Simulation summary

[r2SCAN+rVV10] Fm-3m Au(100) with a P4/mmm TiAlN2(001) [rock salt (100)] overlayer: ideal work of separation = 2.23 J m-2, d_min (film–substrate) = 2.61 Å, interfacial contact potential = -3.52 eV
[r2SCAN+rVV10] R-3m LaCuO2(11-20) with a P212121 BaGeO3(001) overlayer: ideal work of separation = 0.69 J m-2, d_min (film–substrate) = 2.56 Å, interface dipole Δ = -0.53 eV
[r2SCAN+rVV10] I4/mcm V5Si3(110) on Fm-3m Mg2Sn(110) (remark: this method failed a lab check: work of separation): ideal work of separation = 2.26 J m-2
[r2SCAN+rVV10] Fm-3m Ir2P(100) on P63/mmc Ru(10-10): ideal work of separation = 5.59 J m-2, d_min (film–substrate) = 2.54 Å, interfacial contact potential = 0.50 eV
[r2SCAN+rVV10] P42/mnm MgF2(110) with an I4/mmm Bi2O2Te(101) overlayer: ideal work of separation = 0.32 J m-2, d_min (film–substrate) = 2.72 Å, interface dipole Δ = 0.37 eV
[r2SCAN+rVV10] interface between Pb(001) and LaInO3(100) (remark: this method failed a lab check: a work of adhesion's change between two substrates): ideal work of separation = 0.65 J m-2, work of adhesion (lesser of the work of separation and twice the metal surface energy) = 0.65 J m-2, contact angle θ = 67 deg
[r2SCAN+rVV10] Aem2 Bi2TeO5(100) on P-43m Cu3TaSe4(110): ideal work of separation = 0.57 J m-2, d_min (film–substrate) = 1.95 Å, interface dipole Δ = -0.61 eV
[r2SCAN+rVV10] interface between Os(0001) and O-terminated PdCoO2(0001): ideal work of separation = 3.60 J m-2, work of adhesion (lesser of the work of separation and twice the metal surface energy) = 3.60 J m-2, contact angle θ = 91 deg, interfacial distance = 2.02 Å
[r2SCAN+rVV10] I4/m Nb5Se4(110) with a Cmcm YGe(111) overlayer: ideal work of separation = 1.33 J m-2, d_min (film–substrate) = 2.79 Å, interfacial contact potential = -0.01 eV
[r2SCAN+rVV10] P3121 Te(10-10) with a P-4m2 HgCdTe2(001) [zincblende (100)] overlayer: ideal work of separation = 0.28 J m-2, d_min (film–substrate) = 3.41 Å, interface dipole Δ = 0.14 eV
[r2SCAN+rVV10] Tl(0001) on Sr-ended SrVO3(001) (cubic perovskite structure): ideal work of separation = 0.62 J m-2, work of adhesion (lesser of the work of separation and twice the metal surface energy) = 0.62 J m-2, contact angle θ = 71 deg
[r2SCAN+rVV10] Fm-3m Li2S(111) with a P6/mmm LaZn5(0001) overlayer (remark: this method failed a lab check: work of separation): ideal work of separation = 0.59 J m-2
[r2SCAN+rVV10] Cmcm ZrSi(111) with a P4/mmm TaRu(110) overlayer: ideal work of separation = 3.92 J m-2, d_min (film–substrate) = 2.55 Å, interfacial contact potential = 0.46 eV
[r2SCAN+rVV10] Pm-3m SrTiO3(110) with a F-43m GaAs(110) overlayer: ideal work of separation = 1.17 J m-2, d_min (film–substrate) = 1.96 Å, interface dipole Δ = 1.12 eV
[r2SCAN+rVV10] R-3m RbLuO2(0001) with a Fm-3m Pb(111) overlayer (remark: this method failed a lab check: work of separation): ideal work of separation = 0.32 J m-2
[r2SCAN+rVV10] R-3m Ba3As2O8(0001) on P63mc ZnO(11-20): ideal work of separation = 0.77 J m-2, d_min (film–substrate) = 2.04 Å, interface dipole Δ = -1.90 eV